Computed values

Task: estimate the GFN1-xTB (tight binding) result for Bi4TeSe5 (#160) (remark: doubtful: the cell and its end members may not have kept one structure).
Answer: enthalpy of mixing ΔH_mix from the R-3m end members Bi2Te3 and Bi2Se3 -1.041 meV/atom

Q: What does r²SCAN+D3(BJ) give for Bi4Te5Se (#160) (remark: doubtful: the cell and its end members may not have kept one structure)?
A: The enthalpy of mixing ΔH_mix from the R-3m end members Bi2Te3 and Bi2Se3 is 10.92 meV/atom.